Simulation summary

Within DD-r2SCANH with spin-orbit coupling, LuSc(BO₃)₂ [P2₁/c, No. 14] is found to have an offset of the lowest direct gap above the band gap computed with DD-r²SCANH of 0.00 eV. Within DD-r2SCANH with spin-orbit coupling, RbPb(CO₃)Cl [P-6m2, No. 187] is found to have an offset of the lowest direct gap above the band gap computed with DD-r²SCANH of 0.00 eV.